Calculated properties

r2SCAN+rVV10 with HSE06 band edges gives I41md NbP(001)/Pa-3 SrN2O6(100) (remark: this method failed a lab check: a barrier's change between two metals on one substrate) an electron barrier height of 1.05 eV and a hole barrier height of 4.73 eV.